Q: What does r²SCAN-D4/SMD//B3LYP-D4 give for the rupture of the Si–N linkage of Si(NHSiH3)2F–NHSiH3 (a molecular model of silicon nitride) by H3PO4 and H3O⁺ acting together in water (associative mechanism, 3 additional explicit waters, preformed etchant complex at 1 mol/L) (remark: this method missed its lab check; ωB97M-V's Si-N barriers are far below those from measured etch rates)?
A: The largest free energy barrier at 25 °C measured from the reactants or any preceding minimum is 32.4 kJ mol⁻¹ and the log10(k_Eyring/s⁻¹) per bond at 25 °C with 1 mol/L pre-associated etchant is 7.1.

Q: What does PBE0-D3(BJ)/SMD//B3LYP-D4 give for H3PO4-assisted hydrolysis of the Si–N bond in the silicon nitride cluster model Si(NH2)3-N(SiH3)2 in aqueous solution (plus 3 explicit H2O, etchant conc. 1 M, proceeding associatively) (remark: this method missed its lab check; probably overstates the barrier, as another protonated group would leave first; another of the molecules may react from a side branch more easily; ωB97M-V's Si-N barriers are far below those from measured etch rates)?
A: The largest free energy barrier at 25 °C measured from the reactants or any preceding minimum is 61.6 kJ mol⁻¹ and the log10 of the pseudo-first-order Eyring rate constant per bond in s⁻¹ at 25 °C and 1 mol/L etchant is 2.0.

Q: What does ωB97M-V/C-PCM//B3LYP-D4 give for the aqueous cleavage of the Si-Si bond of SiF3-SiH(SiH3)2 (a cluster model of silicon) by F⁻ (3 further explicit waters, etchant at 1 mol/L, an alternative to the lowest path found, associative path) (remark: this method missed its lab check; rough, as a constrained structure stands in for a saddle)?
A: The largest free energy barrier at 25 °C measured from the reactants or any preceding minimum is 54.8 kJ mol⁻¹.

Q: What does r²SCAN-D4/SMD//B3LYP-D4 give for HF attack on a SiF3-NHBH2 cluster representing SiBN with Si–N bond rupture in aqueous medium (plus 3 explicit H2O, etchant conc. 1 M, proceeding associatively) (remark: this method missed its lab check; ωB97M-V's Si-N barriers are far below those from measured etch rates)?
A: The largest free energy barrier at 25 °C measured from the reactants or any preceding minimum is 36.7 kJ mol⁻¹ and the log10 of the pseudo-first-order Eyring rate constant per bond in s⁻¹ at 25 °C and 1 mol/L etchant is 6.4.

Q: What does PBE0-D3(BJ)/SMD//B3LYP-D4 give for the aqueous cleavage of the Si-O bond of Si(OH)3-OH by water (helped by HF) (3 further explicit waters, etchant at 1 mol/L, associative path) (remark: this method missed its lab check)?
A: The largest free energy barrier at 25 °C measured from the reactants or any preceding minimum is 78.5 kJ mol⁻¹ and the log10 of the pseudo-first-order Eyring rate constant per bond in s⁻¹ at 25 °C and 1 mol/L etchant is -1.0.

Task: estimate the LC-ωPBE-D3(BJ)/SMD//B3LYP-D4 result for attack by H2O2, with retention of its O–O bond, that ruptures the Ta–O bond of a TaO(OH)2-OTaO(OH)2 cluster representing Ta2O5 in aqueous medium (3 additional explicit waters, etchant concentration 1 mol/L, via initial coordination of the entering group to the metal) (remark: this method missed its lab check; the metal has fewer neighbors than in many solids, so may react far more easily than its film; the metal may hold too few waters; ωB97M-V's barriers on metals are below measured ones; forms with a further bridge, which can be much lower, were left out).
Answer: overall free-energy barrier ΔG‡ (25 °C, largest climb from the reactants or any earlier minimum, even an off-pathway one) 72.1 kJ mol⁻¹ and log10 of the pseudo-first-order Eyring rate constant per bond in s⁻¹ at 25 °C and 1 mol/L etchant 0.2

Q: What does ωB97M-V/C-PCM//B3LYP-D4 give for the aqueous cleavage of the Si-O bond of Si(NH2)3-OSiH3 (a cluster model of silicon oxynitride) by HO2⁻ (keeping its O-O bond) (3 further explicit waters, etchant at 1 mol/L, an alternative to the lowest path found, associative path) (remark: this method missed its lab check)?
A: The largest free energy barrier at 25 °C measured from the reactants or any preceding minimum is 59.9 kJ mol⁻¹.

Q: What does LC-ωPBE-D3(BJ)/SMD//B3LYP-D4 give for the aqueous MoO2(OH)-OMoO2OH + OH⁻ reaction (Mo–O cleavage, MoO3 cluster model) (1 M etchant, +2 explicit H2O, hydrolytic cleavage) (remark: this method missed its lab check; the metal has fewer neighbors than in many solids, so may react far more easily than its film; the metal may hold too few waters; ωB97M-V's barriers on metals are below measured ones; forms with a further bridge, which can be much lower, were left out)?
A: The largest free energy barrier at 25 °C measured from the reactants or any preceding minimum is 28.7 kJ mol⁻¹ and the log10 of the pseudo-first-order Eyring rate constant per bond in s⁻¹ at 25 °C and 1 mol/L etchant is 7.8.

Q: What does PBE0-D3(BJ)/SMD//B3LYP-D4 give for the InCl2(H2O)-PH2 + Br2 reaction in water (In–P bond oxidation, cluster model of InP) (microsolvated by 3 additional H2O, etchant at 1 M, multistep oxidative route, not the lowest identified) (remark: this method missed its lab check; rough, as a constrained structure stands in for a saddle; the metal has fewer neighbors than in many solids, so may react far more easily than its film; the metal may hold too few waters; ωB97M-V's barriers on metals are below measured ones)?
A: The largest free energy barrier at 25 °C measured from the reactants or any preceding minimum is 21.6 kJ mol⁻¹.

Task: estimate the ωB97M-V/SMD//B3LYP-D4 result for the aqueous cleavage of the Si-N bond of Si(NH2)F2-N(SiH3)2 (a cluster model of silicon nitride) by water (helped by H3PO4) (3 further explicit waters, etchant at 1 mol/L, an alternative to the lowest path found, associative path) (remark: this method missed its lab check; ωB97M-V's Si-N barriers are far below those from measured etch rates).
Answer: largest free energy barrier at 25 °C measured from the reactants or any preceding minimum 54.6 kJ mol⁻¹

Task: estimate the LC-ωPBE-D3(BJ)/SMD//B3LYP-D4 result for the aqueous cleavage of the Sn-O bond of Sn(CH3)2(OH)-OSn(OH)2CH3 (a cluster model of a tin-oxo resist) by water (hydrolytic cleavage in neat water with 3 additional explicit waters) (remark: this method missed its lab check; rough, as its top isn't a saddle; the metal has fewer neighbors than in many solids, so may react far more easily than its film; the metal may hold too few waters; ωB97M-V's barriers on metals are below measured ones; forms with a further bridge, which can be much lower, were left out).
Answer: largest free energy barrier at 25 °C measured from the reactants or any preceding minimum 21.9 kJ mol⁻¹ and log10 of the Eyring rate constant per bond (s⁻¹) in pure water at 25 °C 9.0

Task: estimate the ωB97M-V/SMD//B3LYP-D4 result for aqueous H2O2/F⁻ oxidation of the Ge-Si bond in a GeH(SiH3)2-SiH3 cluster representing SiGe (+3 explicit H2O, [etchant] = 1 mol/L, preassociated, alternative to the lowest path, stepwise oxidation) (remark: this method missed its lab check; rough, as a constrained structure stands in for a saddle; ωB97M-V's barriers for Ge and SiGe are far above those from measured etch rates).
Answer: largest free energy barrier at 25 °C measured from the reactants or any preceding minimum 93.1 kJ mol⁻¹

Q: What does PBE0-D3(BJ)/SMD//B3LYP-D4 give for the Ga(OH)2(H2O)-PH2 + H2O2 reaction in water (Ga–P bond oxidation, cluster model of GaP) (1 M etchant, +2 explicit H2O, multi-step oxidation) (remark: this method missed its lab check; the metal has fewer neighbors than in many solids, so may react far more easily than its film; the metal may hold too few waters; ωB97M-V's barriers on metals are below measured ones)?
A: The largest free energy barrier at 25 °C measured from the reactants or any preceding minimum is 82.0 kJ mol⁻¹ and the log10 of the pseudo-first-order Eyring rate constant per bond in s⁻¹ at 25 °C and 1 mol/L etchant is -1.6.

Q: What does r²SCAN-D4/SMD//B3LYP-D4 give for the rupture of the Si–N linkage of Si(NH2)2(OH)–NH2 (a molecular model of silicon nitride) by H3PO4 and H3O⁺ acting together in water (associative mechanism, 3 additional explicit waters, preformed etchant complex at 1 mol/L) (remark: this method missed its lab check; ωB97M-V's Si-N barriers are far below those from measured etch rates)?
A: The largest free energy barrier at 25 °C measured from the reactants or any preceding minimum is 42.5 kJ mol⁻¹ and the log10(k_Eyring/s⁻¹) per bond at 25 °C with 1 mol/L pre-associated etchant is 5.3.

Q: What does r²SCAN-D4/SMD//B3LYP-D4 give for the aqueous oxidation of the Si-Si bond of SiH(OSiH3)2-SiH3 (a cluster model of silicon's native oxide) by HO2⁻ (1 M etchant, +3 explicit H2O, multi-step oxidation) (remark: this method missed its lab check)?
A: The largest free energy barrier at 25 °C measured from the reactants or any preceding minimum is 16.4 kJ mol⁻¹ and the log10 of the pseudo-first-order Eyring rate constant per bond in s⁻¹ at 25 °C and 1 mol/L etchant is 9.9.

Q: What does r²SCAN-D4/SMD//B3LYP-D4 give for the aqueous cleavage of the Si-N bond of Si(NH2)(OH)2-NH2 (a cluster model of silicon nitride) by water (helped by NH3) (3 further explicit waters, etchant at 1 mol/L, associative path) (remark: this method missed its lab check; ωB97M-V's Si-N barriers are far below those from measured etch rates)?
A: The largest free energy barrier at 25 °C measured from the reactants or any preceding minimum is 41.2 kJ mol⁻¹ and the log10 of the pseudo-first-order Eyring rate constant per bond in s⁻¹ at 25 °C and 1 mol/L etchant is 5.6.